Calculated properties

| Compound | Case | Theory | Remark | Result |
|---|---|---|---|---|
| Ag at the Σ3 (112)[1-10] symmetric tilt grain boundary in fcc Cu | one solute atom per 0.63 nm² | DFT (r2SCAN) | not checked against measurements | free-surface segregation energy from a substitutional site in bulk Cu (negative if bound) (solute at its most stable site on either fracture surface) -0.76 eV |
| reaction RuO(OH)* + H* → RuO* + H₂O* on the Ru(10-11) surface | - | r2SCAN+rVV10//rev-vdW-DF2 | the same calculation in rev-vdW-DF2 missed its lab check; the saddle is only one stage's, and another may be higher; DFT didn't follow the whole path | activation barrier from the separately adsorbed reactants 1.36 eV |
| third transition state in the aqueous cleavage of the Si-O bond of Si(OH)2-O in the ring Si(OH)2O(SiH2O)3 (a cluster model of SiO2) by acid hydrolysis with H3O⁺ | 3 further explicit waters, etchant at 1 mol/L, associative path; at this point: Si-O breaks and H transfer | ωB97M-V/SMD//B3LYP-D4 | - | Si-O Wiberg bond order (bond to the leaving group) 0.32; intrinsic atomic orbital charge on the central Si 1.90 e; intrinsic atomic orbital charge on the leaving O -0.84 e |
| amorphous form of InGaZnO₄ | Zn atom (neighbours O at 1.88, 1.99 and 2.02 Å; nearest metal Ga at 2.84 Å; 1.96 Å from the defect) at an O vacancy (charge +1; the missing O was bonded to 1 Ga and 3 Zn; nearest metals Ga at 1.6 Å, Zn at 2.0 Å, Zn at 2.7 Å, Zn at 2.8 Å and Ga at 3.6 Å) | LAK on r2SCAN geometries | not checked against measurements; a learned potential made the glass; the isotropic part lacks core polarization; this form is never the stable one in HSE06 | isotropic ⁶⁷Zn hyperfine coupling 30.2 MHz; principal ⁶⁷Zn hyperfine value (smallest in size) 20.2 MHz; principal ⁶⁷Zn hyperfine value (middle in size) 24.6 MHz; principal ⁶⁷Zn hyperfine value (largest in size) 45.8 MHz |
| the reaction SiI2N(C(CH3)(NCH(CH3)2))(CH(CH3)2)* → SiIN(C(CH3)(NCH(CH3)2))(CH(CH3)2)* + I* on Ni-terminated δ-Ni2Si(100) (axes b < a < c) | - | optB88-vdW//rev-vdW-DF2 | not checked against measurements | reaction energy (each species adsorbed separately) -1.12 eV |
| *Mo(CO)₆ → *Mo(CO)₅ + *CO on Mo(110) (CO precoverage 9.1 nm⁻²) | 1.75 nm² cell | RPBE//rev-vdW-DF2 | - | energy of the transition state relative to the gas-phase reactant 1.46 eV; energy of the transition state less that on the clean surface, both relative to the gas 3.60 eV |
| BrF₃⁺ formation from gaseous BrF₄⁺ by neutral loss of F | - | ωB97M-V//ωB97X-D3(BJ) | not checked against measurements | dissociation energy at 0 K 2.28 eV |
| diffusion of C along the fcc Rh Σ5 (310)[001] symmetric tilt GB | - | RPBE | the same calculation in r2SCAN missed its lab check | energy of the substitutional C above the most stable state of C there 1.40 eV; energy of the interstitial C above the most stable state of C there 0.00 eV |
| initially bare, fully dehydroxylated (siloxane-bridged) α-quartz SiO₂(0001) after loss of 7.0 O/nm² and uptake of 2 Cl per O lost | reaction O(surface) + Cl2(g) → 2 Cl(surface) + 1/2 O2(g), 1.44 nm² cell | r2SCAN+rVV10 | not checked against measurements; a rebuilt layer, which a real surface needn't reach | mean reaction energy (from zero up to this coverage) 0.69 eV |
| adlayer of Cp on Si-terminated HfSi(210) (axes b < c < a) | 2.14 nm² cell | RPBE//rev-vdW-DF2 | not checked against measurements; at best metastable in rev-vdW-DF2; a forced packing, past saturation; lies above a mixture of thinner and denser layers in rev-vdW-DF2 | mean formation energy per adsorbate (4.2 per nm², against CH4(g) and H2(g)) 6.97 eV |
| amorphous Al₂O₃ surface bearing 7.2 OH groups per nm² | reaction PhSH → SPh* + H* (by S-H scission; PhSH = benzenethiol), 1.11 nm² cell, gas at 10 Pa | transition-state theory on optB88-vdW//r2SCAN+rVV10 | r2SCAN+rVV10 missed its lab check on sticking probabilities; one patch of a glass that a learned potential made; the product can fall back, so it assumes a further step that takes 1 s; the slab has a lower form; with estimated vibrations | log10 of the net rate per site in s⁻¹, ignoring competing reactions (150 °C) -4.2; log10 of the net rate per site in s⁻¹, ignoring competing reactions (250 °C) -6.2; log10 of the net rate per site in s⁻¹, ignoring competing reactions (350 °C) -7.7; log10 of the net rate per site in s⁻¹, ignoring competing reactions (450 °C) -8.7 |
| Ge dangling bond (backed by three O) with P in place of the Ge near the interface of nitrided GeO2 on Ge(001) | 5.1 Å into the amorphous GeO2 from interface 1 | TASK | one site in one model; shallow levels aren't counted | stable charge across the gap of Ge 0.00 e |